DFT results

Crystal  Symmetry  System  Method  Remark  Result
wurtzite GaN  #186  P–Ca complex (P_N–Ca_Ga), spin magnetic moments of 1 and 0 μB in charge states +2 and +1, respectively, metastable in charge state +2  DD-r²SCAN  it has rearranged away from the named sites; one charge is never the lowest (negative U); such values missed their lab check  emission linewidth at 0 K for electron capture by the +2 charge state 0.45 eV
4H-CSi  #186  Mg–B complex (Mg_Si–B_C), Si on h and C on k, m = 2 μB at charge +1, m = 1 μB at charge 0, q = +1 in a metastable configuration  r2SCAN  one charge is never the lowest (negative U); such values missed their lab check  emission linewidth at 0 K for electron capture by the +1 charge state 0.31 eV
ordered Hf0.5Zr0.5O2  #7  vacancy–vacancy complex (V_Zr–V_O), at an O site coordinated by 2 Hf and 1 Zr (mean distance 2.11 Å), magnetic moment 1 μB in charge state +1 and 0 μB in charge state 0, metastable configuration in charge state 0  HISS  such values missed their lab check  emission linewidth at 0 K for electron capture by the +1 charge state 0.64 eV
monoclinic ZrO2  P21/c  interstitial C, net spin 1 μB at charge -3 and 0 μB at charge -4, in a metastable form at charge -4  r2SCAN  one charge is never the lowest (negative U); the same atoms are lower as another defect; the host also self-traps holes; such values missed their lab check  emission bandwidth at 0 K for hole capture by a center of charge -4 0.46 eV
zinc-blende CdTe  #216  Ge atom occupying a Cd lattice site (Ge_Cd), net magnetization 1 μB (q = +1), 0 μB (q = 0)  HISS  such values missed their lab check  emission linewidth at 0 K for electron capture by the +1 charge state 0.16 eV; emission bandwidth at 0 K for hole capture by a center of charge 0 0.14 eV
sphalerite SeZn  -  H at an interstitial site (H_i), net magnetization 1 μB (q = 0), 0 μB (q = -1)  HSE06  one charge is never the lowest (negative U); such values missed their lab check  emission bandwidth at 0 K for hole capture by a center of charge -1 0.19 eV
Si-I  -  Te–S complex (Te_Si–S_Si), net magnetization 0 μB (q = +2), 1 μB (q = +1)  HISS  such values missed their lab check  emission linewidth at 0 K for electron capture by the +2 charge state 0.06 eV; emission bandwidth at 0 K for hole capture by a center of charge +1 0.07 eV
zinc-blende GaP  F-43m  Pt on Ga's site, net spin 2 μB at charge +1 and 3 μB at charge 0  HSE06  the spin is unsure; such values missed their lab check  emission linewidth at 0 K for electron capture by the +1 charge state 0.14 eV; emission bandwidth at 0 K for hole capture by a center of charge 0 0.12 eV
cubic In2O3  -  Mn atom occupying an In lattice site (Mn_In), 6-fold O-coordinated In site, mean distance 2.18 Å, total magnetic moment 3 μB for q = +1 and 4 μB for q = 0, metastable configuration for q = 0  HISS  the host also self-traps holes; such values missed their lab check  emission bandwidth at 0 K for hole capture by a center of charge 0 0.50 eV
β-Ga2O3  -  H–S complex (H_i–S_O), on O bonded to 3 Ga at 1.91 Å on average, magnetization 1 μB per cell at charge +2 and 0 μB per cell at charge +1  HSE06  one charge is never the lowest (negative U); the pair isn't bound at some charges; such values missed their lab check  emission linewidth at 0 K for electron capture by the +2 charge state 0.57 eV
zinc-blende InP  -  Rh atom occupying an In lattice site (Rh_In), net magnetization 2 μB (q = 0), 3 μB (q = -1)  DD-r²SCAN  the spin is unsure; such values missed their lab check  emission linewidth at 0 K for electron capture by the 0 charge state 0.14 eV; emission bandwidth at 0 K for hole capture by a center of charge -1 0.13 eV
wurtzite AlN  -  Co atom occupying an Al lattice site (Co_Al), net magnetization 3 μB (q = -1), 2 μB (q = -2)  DD-r²SCAN  such values missed their lab check  emission bandwidth at 0 K for hole capture by a center of charge -2 0.57 eV
beta-Si3N4  P63/m  B on Si's site next to Si on N's site, on the N site with 3 Si neighbours at a mean 1.73 Å, net spin 0 μB at charge +2 and 1 μB at charge +1  HSE06  such values missed their lab check  emission linewidth at 0 K for electron capture by the +2 charge state 0.61 eV
α-quartz O2Si  #154  vacancy–vacancy complex (V_O–V_O), net magnetization 0 μB (q = +2), 1 μB (q = +1)  HISS  one charge is never the lowest (negative U); an unsure charge correction; such values missed their lab check  emission bandwidth at 0 K for hole capture by a center of charge +1 0.68 eV
α-Al2O3  R-3c  Cl on O's site, net spin 1 μB at charge 0 and 0 μB at charge -1  HISS  one charge is never the lowest (negative U); such values missed their lab check  emission bandwidth at 0 K for hole capture by a center of charge -1 0.86 eV
hexagonal La2O3  #164  Ni atom occupying a La lattice site (Ni_La), spin magnetic moments of 2 and 1 μB in charge states -1 and -2, respectively, metastable in charge state -2  HSE06  it has rearranged away from the named sites; one vibration describes it poorly; the host also self-traps holes; such values missed their lab check  emission bandwidth at 0 K for hole capture by a center of charge -2 0.39 eV
rutile O2Sn  #136  Cd atom occupying a Sn lattice site (Cd_Sn), spin magnetic moments of 3 and 2 μB in charge states +1 and 0, respectively, metastable in charge state 0  DD-r²SCAN  such values missed their lab check  emission linewidth at 0 K for electron capture by the +1 charge state 0.49 eV
MgO  #225  Rh atom occupying a Mg lattice site (Rh_Mg), net magnetization 1 μB (q = +2), 0 μB (q = +1)  HSE06  such values missed their lab check  emission linewidth at 0 K for electron capture by the +2 charge state 0.69 eV
argutite (GeO2)  -  As atom occupying a Ge lattice site (As_Ge), net magnetization 1 μB (q = 0), 0 μB (q = -1)  DD-r²SCAN  one charge is never the lowest (negative U); such values missed their lab check  emission bandwidth at 0 K for hole capture by a center of charge -1 0.69 eV
cubic diamond (C)  -  H–C complex (H_i–C_i), net magnetization 0 μB (q = +1), 1 μB (q = 0)  HSE06  such values missed their lab check  emission linewidth at 0 K for electron capture by the +1 charge state 0.24 eV; emission bandwidth at 0 K for hole capture by a center of charge 0 0.23 eV
cubic AsB  -  vanadium atom occupying a B lattice site, spin magnetic moments of 2 and 3 μB in charge states 0 and -1, respectively, metastable in charge state -1  HISS  such values missed their lab check  emission linewidth at 0 K for electron capture by the 0 charge state 0.12 eV; emission bandwidth at 0 K for hole capture by a center of charge -1 0.14 eV
m-HfO2  -  vacancy–Ti complex (V_O–Ti_Hf), on O bonded to 4 Hf at 2.20 Å on average, magnetization 1 μB per cell at charge -1 and 2 μB per cell at charge -2  DD-r²SCAN  the host also self-traps holes; such values missed their lab check  emission bandwidth at 0 K for hole capture by a center of charge -2 0.51 eV
zircon-type HfO4Si  -  N atom occupying an O lattice site (N_O), net magnetization 1 μB (q = 0), 0 μB (q = -1)  r2SCAN  such values missed their lab check  emission linewidth at 0 K for electron capture by the 0 charge state 0.56 eV
tetragonal O3SrTi  #140  Co atom occupying a Ti lattice site (Co_Ti), net magnetization 4 μB (q = -1), 3 μB (q = -2)  HISS  depends on the cell's size; may include a distortion of the host itself; such values missed their lab check  emission linewidth at 0 K for electron capture by the -1 charge state 0.57 eV; emission bandwidth at 0 K for hole capture by a center of charge -2 0.53 eV
wurtzite ZnO  P63mc  Pb on Zn's site, net spin 1 μB at charge +1 and 0 μB at charge 0  HSE06  such values missed their lab check  emission bandwidth at 0 K for hole capture by a center of charge 0 0.43 eV
sinoite (N2OSi2)  -  Ti atom occupying a Si lattice site (Ti_Si), spin magnetic moments of 2 and 1 μB in charge states -2 and -3, respectively, metastable in charge state -2  HISS  one charge is never the lowest (negative U); such values missed their lab check  emission linewidth at 0 K for electron capture by the -2 charge state 0.72 eV; emission bandwidth at 0 K for hole capture by a center of charge -3 0.66 eV
zinc-blende AlAs  F-43m  vanadium (V, which isn't a vacancy) on Al's site, net spin 2 μB at charge 0 and 3 μB at charge -1  HISS  such values missed their lab check  emission linewidth at 0 K for electron capture by the 0 charge state 0.17 eV; emission bandwidth at 0 K for hole capture by a center of charge -1 0.17 eV
cubic Y2O3  Ia-3  Sn on Y's site, on the Y site with 6 O neighbours at a mean 2.28 Å, net spin 1 μB at charge 0 and 0 μB at charge -1  HISS  one charge is never the lowest (negative U); such values missed their lab check  emission linewidth at 0 K for electron capture by the 0 charge state 0.57 eV
anatase O2Ti  #141  Fe atom occupying a Ti lattice site (Fe_Ti), net magnetization 3 μB (q = +1), 4 μB (q = 0)  HSE06  the same atoms are lower as another defect; such values missed their lab check  emission linewidth at 0 K for electron capture by the +1 charge state 0.67 eV